First-principles data

PBEsol ΔSCF on r²SCAN+rVV10 geometries predicts that a Hf atom (bonded to 4 Cl, and to F of the surface) of intact adsorbed HfCl4 on SiO₂ (amorphous, 4.1 surface F per nm²) (adsorbed at an areal density of 0.69/nm²) (remark: not checked against measurements; one small patch, and a learned potential made the glass; the surface is metastable, as it has a lower form; less sure for a transition metal in a compound) has a Hf 4f7/2 XPS peak shift in binding energy, referenced to Hf with 4 bonded Cl neighbours in HfCl₄ vapour of -0.68 eV.
r²SCAN-D4/SMD//B3LYP-D4 predicts that aqueous Sn-O scission with HF as the etching species (Sn(OH)₃-OSn(OH)₃ cluster for SnO₂) (1 M etchant, 2 more waters treated explicitly, bond from the metal to the incoming group forms first) (remark: this method missed its lab check; the change with temperature is unreliable; the metal has fewer neighbors than in many solids, so may react far more easily than its film; the metal may hold too few waters; ωB97M-V's barriers on metals are below measured ones; forms with a further bridge, which can be much lower, were left out) has a log10 of the Eyring rate constant per bond (s⁻¹) at 80 °C and 1 M etchant of 6.4.
DFT-LDA gives the polar Pca2₁ phase of ZrO₂ with 6.25 cat.% Gd and compensating vacancies on 1.56% of O sites (Zr₃₀Gd₂O₆₃ SQS supercell, one configuration, matched to the polar phase's (111) plane at +2% biaxial strain, own lowest-energy orientation) (remark: not checked against measurements) a film energy relative to the polar orthorhombic phase (Pca2_1) film of 0.0 meV per formula unit.
CCSD(T)//ωB97X-D3(BJ) gives the gas-phase dissociative electron attachment e⁻ + B(allyl)Cl2 → B(allyl)Cl⁻ + Cl (remark: not checked against measurements) a 0 K thermochemical limit for the reaction of 3.00 eV.
harmonic transition-state theory on RPBE//rev-vdW-DF2 gives the reaction Ta((CH3)3CN)(N(CH3)2)2(NH3)* → Ta((CH3)3CN)(N(CH3)2)2* + NH3* on N-terminated ε-TaN(10-11) a decadic logarithm of the forward rate coefficient in s⁻¹ at 200 °C of 9.3, a decadic logarithm of the forward rate coefficient in s⁻¹ at 300 °C of 10.1, a decadic logarithm of the forward rate coefficient in s⁻¹ at 400 °C of 10.7 and a log10 of the backward rate constant in site⁻¹ s⁻¹ at 300 °C and unit coverages of -3.2.
PBE0-D3(BJ)/SMD//B3LYP-D4 with 12 explicit outer waters predicts that H⁺ release from aqueous [BaF(H₂O)₇]⁺ to form dissolved [BaF(OH)(H₂O)₆] (remark: the same calculation in ωB97M-V/SMD missed its lab check; the method's mean absolute error on like measurements is 2.2 log units) has an acid dissociation constant (pKa) at 25 °C of 13.2.
LAK gives interstitial O in a stack of monoclinic HfO2(010) between Mo(110) electrodes (3.4 Å inside the electrode from interface 1, 9.4×10¹³ per cm²) (remark: one site in one model; not checked against measurements) a ΔE_f at the gate-electrode Fermi level, O₂ molecules as reference of -0.61 eV.
HSE06 hybrid DFT gives a V_As centre in the near-interface region of Al₂O₃ on cation-terminated In₀.₅Ga₀.₅As(001) (4.8 Å in from the Al₂O₃-covered, cation-terminated bottom (001) surface of In₀.₅Ga₀.₅As, interface 2, site coordinated to 2 Ga and 2 In) (remark: one site in one model; one charge is only metastable; the defect moves or rebonds away from this site; not converged with the cell's size; this method missed its lab check; includes rebonding) a mass-weighted structural difference between the equilibrium geometries in charge states -1 and -3 of 19.0 amu^½ Å.
r²SCAN with semicore states gives an O atom (bonded to 4 Zn at 1.95 to 2.08 Å) in amorphous gallium zinc oxide with an atomic Ga:Zn ratio of 1:5 (no defects, quench #2) (remark: such values missed their lab check; a learned potential made the glass; the sign means little, as η is near 1) a ¹⁷O quadrupole coupling constant (C_Q) of 2.72 MHz.
PBE0-D3(BJ) predicts that the gas-phase reaction [Cu(OAc)]2 → 2 Cu(OAc) (remark: not checked against measurements) has a Δ_dissH(298 K) of 366.3 kJ/mol and a reaction entropy at 298 K and 1 bar of 206 J/(mol K).
ωB97M-V/C-PCM//B3LYP-D4 gives the aqueous cleavage of the Ga-O bond of Ga(OH)2(H2O)-OGa(OH)2(H2O) (a cluster model of Ga2O3) by oxalic acid (1 M etchant, 3 more waters treated explicitly, bond from the metal to the incoming group forms first) (remark: this method missed its lab check; no saddle was found, so a constrained structure stands in for it; includes the metal's uptake of water; the metal may hold too few waters; forms with a further bridge, which can be much lower, were left out) a Gibbs energy of the Ga–O bond-forming transition state (TS2) at 25 °C measured from the reactants at infinite separation of 5.7 kJ/mol.
DFT (PBEsol) gives the polar Pca2₁ phase of HfO₂ with 6.25 cat.% Fe and compensating vacancies on 1.56% of O sites (no applied stress, random alloy modelled by one Hf₃₀Fe₂O₆₃ SQS, single-domain, axis convention: 1 the longest axis, 3 parallel to P on the fluorite-referenced branch) (remark: not checked against measurements) a piezoelectric constant e33 of -1.64 C/m², a piezoelectric constant e31 of -2.24 C/m², a piezoelectric constant e32 of -1.76 C/m², a piezoelectric constant e15 of -0.33 C/m² and a piezoelectric constant e24 of 0.60 C/m².
r2SCAN meta-GGA gives an O atom (bonded to 2 In and 2 Zn; 3.92 Å from the defect) at an O vacancy (charge +2; the missing O was bonded to 1 In and 2 Zn; nearest metals Zn at 2.2 Å, Zn at 2.3 Å, In at 2.4 Å, Zn at 3.1 Å and In at 3.1 Å) in amorphous mixed oxide of indium, gallium and zinc in the atomic proportions 2:1:3 (remark: not checked against measurements; a learned potential made the glass; without the cell's charged background, about 0.2 eV higher per unit of positive charge; with the core hole its sign may differ) an initial-state oxygen 1s core-electron binding energy minus its mean value in the film without defects of 0.05 eV and an initial-state O 1s core-level shift (CLS) from the same atom's binding energy in the pristine structure of -0.54 eV.
PBE0-D3(BJ)//ωB97X-D3(BJ) gives the gas-phase dissociation WCl5(OH2) → WCl5 + H2O (remark: not checked against measurements) a dissociation energy at 0 K of 0.59 eV.
transition-state theory on HSE06-D3(BJ)//r²SCAN+rVV10 gives the reaction O-H* + MoO2Cl2 → O-MoO2Cl* + HCl at a full inhibitor layer of butylphosphonic acid (bound by BuPO3H2 + OH* → PC4H10O3* + H2O; 3.3 per nm²) on amorphous HfO₂ with 6.7 OH per 100 Å² of surface (1.19 nm² periodic slab, gas held at 10 Pa) (remark: not checked against measurements; one patch of a glass that a learned potential made; with estimated vibrations) a base-10 logarithm of the per-site net rate in s⁻¹ at 250 °C, assuming no competing reactions of -1.6, a base-10 logarithm of the per-site net rate in s⁻¹ at 400 °C, assuming no competing reactions of -1.4 and a base-10 logarithm of the per-site net rate in s⁻¹ at 550 °C, assuming no competing reactions of -1.3.
r2SCAN meta-GGA gives a Zn atom (neighbours O at 1.87, 1.91 and 1.92 Å; H at 1.76 Å; nearest metal Zn at 2.81 Å; 1.76 Å from the defect) at interstitial H (charge 0; as H on metal; nearest metals Zn at 1.7 Å, Zn at 1.8 Å, Ga at 2.6 Å, Ga at 3.3 Å and Zn at 3.3 Å) in amorphous InGaZnO4 of low density (5.53 g/cm³) (remark: a learned potential made the glass; this form is never the stable one in HSE06) an integrated s spin density within the atom's PAW sphere of -0.008 electrons, an on-site p spin magnetisation within the PAW radius of 0.007 electrons and a d component of the site-projected spin magnetisation (PAW sphere) of 0.055 electrons.
HSE06 on r²SCAN+rVV10 geometries predicts that GaN with dual cation substitution by Zn (4.17%) and Ta (2.08%) in the layered-hexagonal (h-BN-type) phase, layers held planar (0 GPa, Ga₄₅Zn₂TaN₄₈ quasirandom supercell, single configuration) (remark: this method missed its lab check) has a calculated E_g (counting any defect levels) of 2.66 eV.
HSE06 on r²SCAN geometries gives an H atom (neighbours Ga at 1.55 Å (which has 4 O); nearest O at 2.53 and 2.54 Å; H at 2.02 Å) at an O vacancy holding two H (charge 0; as two H on metals; the missing O was bonded to 1 In and 2 Ga; nearest metals Ga at 1.9 Å, Ga at 2.0 Å, In at 2.3 Å, In at 3.2 Å and Ga at 3.2 Å) in amorphous indium gallium oxide with an atomic In:Ga ratio of 3:1 (remark: such values missed their lab check, which had only other elements; a learned potential made the glass) a C_Q(²H) of 0.077 MHz and an electric-field-gradient (EFG) asymmetry η of 0.08.
rev-vdW-DF2 predicts that Rh(CH3C(O)CHC(CH2)O)(acac)2 adsorbed on Rh(211) (acac: acetylacetonate) has an adsorbate net charge from Bader charge analysis of -0.97 e, a ΔΦ_ads at an area of 1.78 nm² per adsorbate of -0.82 eV and a highest unscaled harmonic adsorbate frequency ω_max of 3091 cm^-1.
r2SCAN meta-GGA gives a Ga atom (bonded to 4 O; 3.45 Å from the defect) at an O vacancy (charge +2; the missing O was bonded to 2 In and 1 Ga; nearest metals In at 2.3 Å, In at 2.4 Å, Ga at 2.6 Å, Zn at 3.4 Å and Ga at 3.5 Å) in amorphous mixed oxide of indium, gallium and zinc in the atomic proportions 3:1:2 (remark: such values missed their lab check; a learned potential made the glass) a quadrupole interaction constant C_Q of the ⁷¹Ga nucleus of -18.2 MHz and an electric-field-gradient (EFG) asymmetry η of 0.11.
PBEsol ΔSCF on r²SCAN+rVV10 geometries predicts that a C atom (bonded to H and 2 O, and to W of the surface) of intact adsorbed HCOOH on clean W(110) surface (adsorbed at an areal density of 0.88/nm²) (remark: its lab check passed, but had no case like this) has a C 1s binding energy (referenced to the Fermi level, calibrated to one measured line) of 286.46 eV.
ωB97M-V//ωB97X-D3(BJ) predicts that bond cleavage in gaseous VO(NH₂)₂⁻ yielding V(NH₂)₂⁻ and a neutral O atom (remark: not checked against measurements; unsure, as CCSD(T) disagrees; a ground state's spin is unsure) has a ΔE_diss(0 K) of 7.08 eV.
r2SCAN meta-GGA gives GaN in P63mc (wurtzite structure, in shear on (0001) along [1-100], other stresses relaxed) a d(Ga–N) of the most stretched bond at shear strain γ = 35% of 2.123 Å, a d(Ga–N) of the most stretched bond at shear strain γ = 35.9% of 2.149 Å and a d(Ga–N) of the most stretched bond at shear strain γ = 36.8% of 2.205 Å.
DD-PBE0 on HSE06 geometries predicts that Sc on Si's site in diamond cubic Si in Fd-3m (charge 0, spin 1/2, about Cs symmetry, nucleus: Si with 4 Si at 2.35 to 2.36 Å, 7.17 Å from the atom with the most spin, mean of 2 alike) (remark: sensitive to the k-mesh) has a Voronoi spin population of the atom of 0.009 electrons.